Computed values

At the GFN1-xTB (tight binding) level, h-BN (P63/mmc) (+1% uniaxial strain along [11-20], other dimensions held) shows a lowest q = 0 optical phonon frequency ν_opt (minus sign if imaginary) of 11.27 cm^-1.
According to PET-OMat-S (machine-learned potential), Sr2BiCl (R-3m, no. 166) has a lowest q = 0 optical phonon frequency ν_opt (minus sign if imaginary) of 40.30 cm^-1.